Simulation summary

Q: What does r2SCAN give for a (110) slab of barium palladium sulfide BaPdS2 (No. 63) (5.7 Å film)?
A: The ionization potential (IP) is 3.45 eV.